Computed values

ErZnAsO [P4/nmm]; DD-r2SCANH (remark: 4f levels left out); E_g^dir − E_g (DD-r2SCANH): 0.02 eV
yttrium aluminum oxide (YAlO3) [Pnma]; DD-r2SCANH with spin-orbit coupling; E_g^dir − E_g (DD-r2SCANH): 0.00 eV
zirconium tungsten nitride (Zr3WN6) [Ia-3]; DD-r2SCANH with spin-orbit coupling; E_g^dir − E_g (DD-r2SCANH): 0.00 eV
4H-CdTe; DD-r2SCANH with spin-orbit coupling; E_g^dir − E_g (DD-r2SCANH): 0.00 eV